## yttrium orthoaluminate (YAlO3) (R32), substitutional Ti on the Y site, 12.5% Ti
PBEsol results
total spin moment m_s of the cell: 0.999 Bohr magnetons
max. atomic spin moment m_s: 0.718 Bohr magnetons